When C2F4Lu3Y in Cm, no. 8 is calculated with r2SCAN meta-GGA, the ρ is 7.637 g/cm³, the average nearest-neighbor distance ⟨d_NN⟩ is 2.332 Å, the b-axis lattice constant is 3.485 Å, the c is 6.034 Å and the mean distance between the yttrium site and the 6 closest atoms is 2.400 Å.
When the lanthanum aluminum fluoride LaAlF6 in R-3, no. 148 is calculated with r2SCAN meta-GGA, the E_form is -4.1 eV per atom.
When Br2ILi in P63/mmc, no. 194 (+1% uniaxial strain along [1-100]) is calculated with r2SCAN meta-GGA (remark: doubtful), the mean high-frequency relative permittivity is 4.412 and the mean long-wavelength refractive index is 2.101.
When the cadmium gallium sulfide Cd2Ga2S5 in P-3m1, no. 164 is calculated with optB88-vdW, the E_form is -0.7 eV per atom.
When ordered MgS0.5Te0.5 in I-42d, no. 122 (at 3 GPa) is calculated with r2SCAN meta-GGA, the change in cell volume is -5.419 %.
We ran r²SCAN+SOC on intermetallic Nb2Ta in C2/m, no. 12 (+0.5% uniaxial strain along [100]) and found that its DOS near E_F (about ±0.2 eV) is 1.391 states/eV per atom, its Fermi velocity averaged over the Fermi surface is 4.668 10⁵ m/s, its energy relative to the unstrained structure is 0.213 meV/atom and its longitudinal stress in uniaxial tension (+) or compression (−) is 0.700 GPa.
When the tin titanium telluride Sn2TiTe6 in P-3m1, no. 164 is calculated with r²SCAN+D3(BJ), the E_form is -0.3 eV per atom.
When Nb2AlN in P63/mmc is calculated with HSE06 hybrid DFT (remark: doubtful: it includes the strain energy of another functional's geometry), the E_form is -0.8 eV per atom.
When M-fergusonite LuNbO4 is calculated with PBEsol0+SOC (remark: without LO-TO splitting), the highest-frequency Γ mode without LO–TO splitting is 843 cm⁻¹.
When Cs2CdTe2 in Ibam (on the lattice of Fr2CdTe2) is calculated with TPSSh, the theoretical VBM–CBM gap is 2.7 eV.
When intermetallic VAu in P4/nmm, no. 129 (on the lattice of TiAu) is calculated with DFT-LDA, the DOS near E_F (about ±0.2 eV) is 1.318 states/eV per atom, the Fermi velocity averaged over the Fermi surface is 2.103 10⁵ m/s, the spin polarization P close to the Fermi level is 10.78 % and the largest single-site spin moment (m_max) is 0.361 Bohr magnetons.
We ran DFT (PBEsol) on WTaRh6 in P-6m2 and found that its E_form is -0.5 eV per atom.